[DFT-r2SCAN] BiTeO4 (C2), Sn substituting for Bi (site 3 of 3), 1 in 4: calculated largest gap near EF = 0.977 eV, calculated gap between the highest occupied and lowest unoccupied levels = 0.597 eV
[DFT-r2SCAN] Co3CuNi2S8 (R3m, No. 160), neutral copper-on-cobalt antisite defect, cell size N_atoms = 28: mean radial displacement of the defect's first coordination shell (positive outward) = 0.077 Å, largest displacement of a host atom = 0.106 Å
[r²SCAN-L] AlC2SnTi6 (Fm-3m, No. 225): calculated bandgap energy = 0.00 eV
[MACE-MPA-0 (machine-learned potential)] Al4Co5Ta (110) (P4/mmm, No. 123), 7.9 Å thick film: surface energy = 2.04 J/m^2
[DFT-r2SCAN] ordered Pb3SnSe3.5Te0.5 (Pm, No. 6), substitutional antimony impurity at the selenium site (site 4 of 7), 1/14 substitution: a = 10.68 Å, lattice constant b = 4.356 Å, c-axis lattice parameter = 10.91 Å, ⟨d⟩ from the doped site to its 6 NNs = 3.116 Å, change in cell volume per atom = 0.177 %
[DFT-PBEsol] ordered Hf0.5Ti0.5SiO4 (Imm2, No. 44): formation energy from the elements = -2.88 eV per atom
[vdW-DF3-opt1] O4PdTc (P2_1/c, No. 14): DOS within ~0.4 eV of EF = 0.533 states/eV per atom
[DFT-r2SCAN] ordered In0.5Ga0.5VO4 (P2, No. 3): calculated bandgap energy = 1.92 eV